Computed values

Task: estimate the SevenNet-0 (machine-learned potential) result for InAlSe3 (R-3).
Answer: energy of formation -0.61 eV/atom

Q: What does revPBE give for NiTi2S2Se2 (C2/m) (remark: doubtful: it includes the strain energy of another functional's geometry)?
A: The energy of formation is -0.97 eV/atom.